Simulation summary

- CuAu-ordered Ga2PAs (P-4m2): r2SCAN volume per atom 21.5 Å^3/atom
- ordered Sn0.2Si0.3Ge0.5 (Cm), neutral germanium antisite on the silicon site (GeSi) (site 2 of 3), 30-atom cell, from the pure elements: PBE (remark: doubtful) defect formation enthalpy ΔHf -0.07 eV
- ordered Ge1.5Si1.5N4 (R-3m), neutral silicon vacancy (VSi) (6-fold site), 28-atom cell: PBE mean radial displacement of the defect's first coordination shell (positive outward) 0.136 angstrom, largest displacement magnitude among host-lattice atoms 0.136 angstrom
- HfMoN2 (P-6m2): r2SCAN a-axis lattice constant 2.947 angstrom, c 5.798 angstrom, mass density 11.52 g/cm3, average nearest-neighbour interatomic distance 2.202 angstrom, shortest interatomic distance 2.167 angstrom
- Ge3C (P3m1), neutral germanium antisite on the carbon site (GeC) (site 1 of 2), 32-atom cell, Ge-rich: PET-OMat-S (machine-learned potential) defect formation enthalpy ΔHf 0.93 eV
- LuOs2Si2 (I4/mmm), (100) surface, 8.2 Å film: PET-OMAD-S (machine-learned potential) surface energy σ 2.47 J m⁻²
- CsI (Fm-3m), (001) surface, 11.5 Å film: PBEsol surface energy σ 0.08 J m⁻²
- niobium(IV) sulfide (NbS2) (P63/mmc), nanosheet, 4 layers: WC near-Fermi-level density of states (DOS, window half-width ≈ 0.2 eV) 0.839 states/eV per atom
- Mg4Zn4TeSe7 (Pm): PBEsol hole conductivity effective mass (directional harmonic mean) 0.452 m0
- zinc-blende ZnS (F-43m), P substituting for S, 1 in 16: PBEsol a-axis lattice constant 5.360 angstrom, ⟨d⟩ from the doped site to its 4 NNs 2.286 angstrom, relative variation of the volume per atom 0.100 %
- B1 zirconium(III) nitride (110) surface, 9.7 Å film: PBEsol work function 2.82 eV [experimental value: ZrN (Fm-3m): work function = 3.9 eV]
- NbV2Si6 (001) surface (C222), 19.2 Å film: PBEsol work function 4.34 eV
- quicksilver (Hg) (Im-3m), (001) surface plane, 3.8 Å film: PBE average nearest-neighbour interatomic distance 3.477 angstrom, slab thickness d between the centres of the outermost atoms 2.164 angstrom, shortest interatomic distance 3.477 angstrom
- Ti2Pd3 (001) surface (Cmcm), 6.8 Å film: PBE near-Fermi-level density of states (DOS, window half-width ≈ 0.2 eV) 0.970 states/eV per atom
- stishovite (silicon(IV) oxide) (P42/mnm), (100) surface plane, 10.6 Å film: HSE06@PBE ionization energy 9.98 eV [experimental value: SiO2 (amorphous): ionisation energy = 9.4 eV]
- TiNbO4 (100) surface (I-4m2), 3.9 Å film: HSEsol calculated energy gap 0.00 eV
- 2-MnP4 (P-1), (010) surface, 16.1 Å film: PBEsol (remark: doubtful) work function 5.17 eV
- L12 Pt3Al, indium-for-aluminum substitution (InAl), 1 in 8: PBE+rVV10L near-Fermi-level density of states (DOS, window half-width ≈ 0.4 eV) 0.619 states/eV per atom
- rutile vanadium(IV) oxide (100) surface (P42/mnm), 9.1 Å film: r2SCAN work function 5.68 eV [experimental value: VO2 (P21/c): work function = 4.81 eV]
- laffittite (AgHgAsS3), neutral mercury vacancy (VHg), 36-atom cell, from the pure elements: PBE+D3(BJ) (remark: doubtful: it includes the strain energy of another functional's geometry) defect formation enthalpy ΔHf 2.18 eV
- ordered Sn0.5Ge0.5O2 (100) surface (P-421m), 6.9 Å film: PBEsol ionization energy 8.03 eV
- Rb2MnS2 (Ibam), copper-for-manganese substitution (CuMn), 1 in 6: r2SCAN+rVV10 (remark: not the ground state; doubtful: it includes the strain energy of another functional's geometry) substitution energy 1.87 eV
- GaAl2N3, (010)-cut slab, about 14 Å thick ({110} on the underlying cubic axes), with Y for the outermost Al: LDA E_vac − E_CBM 2.05 eV
- ordered Sn0.25Si0.75 (P-4m2): PBE calculated largest gap near EF 0.226 eV, calculated HOMO-LUMO energy gap ΔEHL 0.226 eV
- double perovskite caesium silver antimony chloride (Fm-3m): PBE formation energy per atom -1.33 eV per atom
- NiFeSb (R3m), neutral iron vacancy (VFe), 24-atom cell, from the pure elements: r2SCAN+rVV10 (remark: doubtful: it includes the strain energy of another functional's geometry) defect formation enthalpy ΔHf 0.11 eV
- KAg2SbTe4 (I-42m), (100) surface, 14.6 Å film: PBEsol ionization energy 4.12 eV
- IrPt2Pd2Ni3Si4 (Pm): r2SCAN (remark: doubtful: it includes the strain energy of another functional's geometry) formation energy per atom -0.58 eV per atom
- K2TaNbO6 (Pm), P substituting for O (site 5 of 6), 16.7% P: LDA (remark: doubtful: the moment doesn't fit the electron count, so bands are partly filled on this k-mesh) total spin moment per cell 0.587 μ_B, largest atomic spin magnetic moment 0.231 μ_B
- aluminum chloride oxide (AlOCl) (Pmmn), nanosheet, 2 layers: PBEsol+D3 ionization energy 7.77 eV
- NaTlO2 (R-3m): HSE06@PBE calculated largest gap near EF 1.780 eV, calculated HOMO-LUMO energy gap ΔEHL 1.780 eV
- PdSeS (P21/c): HSE06 calculated largest gap near EF 0.707 eV, calculated HOMO-LUMO energy gap ΔEHL 0.707 eV [experimental value: PdSeS (PdS2 type): band gap = 0.65 eV]